DFT results

1. KAuCdS2 (P2/c): PBEsol polycrystalline shear wave velocity 1.312 km s⁻¹, Debye temperature derived from elastic moduli 149.1 K
2. SnGeSeTe (R3m): PET-OMAD-S (machine-learned potential) (remark: without LO-TO splitting) highest optical phonon frequency at Γ 164 cm⁻¹